[HISS] N on O's site near the interface of amorphous SiO2 on amorphous InGaZnO4 (model 2), 6.4 Å into the amorphous InGaZnO4 from interface 1 (remark: one site in one model; includes a wider rearrangement of the stack; an unsure charge correction; the same calculation in HSE06 missed its lab check): transition level above valence band of amorphous InGaZnO4 (+4/-1) = 2.19 eV